Computed values

Compound; Symmetry; Method; Remark; Result
MgInUCl6; No. 163; HSE06; -; calculated E_g^dir 3.07 eV
C7H7ClN4; No. 14; r2SCAN+rVV10; -; "electron effective mass m_n* (density of states) 8.8 m_0; effective conduction band density of states (300 K) 6.6e+20 cm^-3; energy distance from the lowest conduction band to the next 0.00 eV; effective mass of holes 7.9 m_0; m*_DOS,h 8.5 m_0; effective density of states at the valence band edge at 300 K 6.2e+20 cm^-3"
C15H12BrNO; No. 4; r2SCAN+rVV10; -; "N 2p electron count per atom (filled states) 4.1; N 2p-band center vs. VBM (occupied states) -5.66 eV; Br 4p electron count per atom (filled states) 5.0; Br 4p-band center vs. VBM (occupied states) -3.16 eV"
NaZnPuO5; C2/c; r2SCAN; -; net spin moment 0.00 Bohr magnetons per atom
RuSn2; No. 140; r2SCAN; -; "interband contribution to ε_2 at 0.5 eV 32; interband contribution to ε_2 at 0.75 eV 31; interband contribution to ε_2 at 1 eV 31; interband contribution to ε_2 at 1.25 eV 29; interband contribution to ε_2 at 1.5 eV 13; interband contribution to ε_2 at 2 eV 8.1"
Pd7AgSb2; No. 139; r2SCAN; -; "unscreened intraband plasma energy 5.02 eV; minimum Drude plasma frequency over polarization directions 4.59 eV; −ε_1/ε_2 at 633 nm 0.40; fraction of incident sunlight absorbed by an opaque specimen 35 %; fraction of daylight transmitted by a 10-nm-thick film 29 %; spectral width of the indefinite-permittivity range 0.00 eV"
PtTi3Se6; R-3; r2SCAN; -; "real dielectric function ε_1(633 nm) 2.0; optical dielectric constant (imaginary part, 633 nm) 13"
VCr2Ga; No. 40; r2SCAN; metallic, and in good metals electrons carry most of the heat; "bulk modulus divided by modulus of rigidity 1.29; longitudinal wave velocity 5.63 km/s; shear sound velocity 3.48 km/s; average sound velocity 3.84 km/s; Debye temperature 473 K; minimal lattice thermal conductivity (k_min) 1.2 W m-1 K-1"
Zr2Mn4Ga3C3; No. 15; r2SCAN; -; net spin moment 0.00 Bohr magnetons per atom
Hf2CoB2; No. 127; r2SCAN; -; "real dielectric function ε_1(633 nm) 8.5; optical dielectric constant (imaginary part, 633 nm) 15"
ZrTiAl; P63/mmc; r2SCAN; -; "R at λ = 450 nm 51 %; R at λ = 550 nm 53 %; R at λ = 633 nm 52 %; R at λ = 650 nm 52 %"
VCrGeC; No. 164; r2SCAN; With all its spins parallel, the crystal lies 72 meV per spin above this order in r2SCAN, which is far more than in the model. So its spins don't follow the model, and none of these values can be relied on; ⟨μ_spin(Cr)⟩ including induced moments 2.32 μ_B